With rSCAN, we obtain for PtNbSe₂Te₂ [P2/m] (remark: doubtful: it includes the strain energy of another functional's geometry) a formation energy from the elements of -0.42 eV/atom.
Calculations on Mg3SnSe2Te2 [Pmmm] with MS2 yield an electronic density of states near the Fermi level (within about 0.2 eV) of 0.065 states/eV per atom.
With PET-OMat-S (machine-learned potential), we obtain for GaAlSb2 [P-4m2] (+1% uniaxial strain along [110]) a min. optical phonon freq. at Γ (imag. as negative) of 60.77 cm⁻¹.
Calculations on ZrAl₂SrO₆ [R32] (at 4 gigapascals) with PBEsol (remark: doubtful) yield a CBM effective mass of 1.39 m₀.
With LDA, we obtain for WNbS3Se [P3m1] (remark: doubtful: it includes the strain energy of another functional's geometry) a formation energy from the elements of -1.01 eV/atom.
Calculations on Ge9Si [R3m] with GFN1-xTB (tight binding) yield a C44 of 30.85 GPa, a Voigt-Reuss-Hill Poisson ratio ν_VRH of 0.287, an empirical Vickers hardness estimate of 5.151 GPa, a longitudinal sound velocity vl (polycrystalline) of 4.933 km/s, a vt (polycrystal) of 2.696 km/s and a Debye temperature derived from elastic moduli of 309.8 K.
With PBEsol, we obtain for SrAg2ZrSn2 [R3m] (-0.8% biaxial strain in the (0001) plane) an electronic density of states near the Fermi level (within about 0.2 eV) of 0.200 states/eV per atom, an E_strain of 1.256 meV atom⁻¹ and an avg. in-plane stress (+ = tension) of -1.066 GPa.
With PBEsol, we obtain for Tl₂Te₅ [I4/m] (remark: without LO-TO splitting) a highest Γ-point phonon frequency of 151 cm⁻¹.
Calculations on monoclinic Cr₃Se₄ (uniaxially strained by -1% along [010]) with LDA yield a magnetic moment of 1.34 μB/atom.
With PBEsol, we obtain for Na₂FCl [R3̄m] a static dielectric constant κ of 6.8.
With r²SCAN, we obtain for anatase TiO₂ [I4₁/amd] a theoretical bandgap energy of 2.52 eV. As measured, it has a band gap of 3.18 eV (anatase).
Calculations on InAg [C2/m] (under biaxial strain of -1.5% in the (001) plane) with r²SCAN yield a lattice parameter a of 4.913 Å, a cell parameter along the b axis of 3.632 Å, a length of lattice vector c of 4.902 Å, a mass per unit volume of 8.925 g cm⁻³, a mean distance to the closest neighbouring atom of 2.861 Å and a shortest In–neighbor distance in the first coordination shell of 2.861 Å.